Calculated properties

DFT (r2SCAN) predicts that platinum dialuminide (PtAl$_{2}$) [No. 225] (C1 fluorite lattice, fully relaxed shear along [1-10] on the (110) plane) has a length of the most stretched Al–Al bond at 0% shear strain of 2.949 Å, a length of the most stretched Al–Al bond at 1.4% shear strain of 2.970 Å, a length of the most stretched Al–Al bond at 3.5% shear strain of 3.003 Å, a length of the most stretched Al–Al bond at 7% shear strain of 3.061 Å and a length of the most stretched Al–Al bond at 10.5% shear strain of 3.121 Å.